Simulation summary

single adatom of Ru on Cu(111) with one quarter of its top-layer sites taken by Co by PBEsol (remark: a lower site may have been missed; the added element's arrangement is assumed) → energy change upon incorporation by exchange with a surface atom -1.235 eV